DFT results

compound & symmetry & method & remark & energy of mixing ΔE_mix (reference states: Pd₂Ge and Pd₂Si, both in space group P6̄2m) [meV/atom] \\
\hline
Pd₆Si₂Ge & No. 174 & DFT (PBE) & doubtful: it includes the strain energy of another functional's geometry & -14.91 \\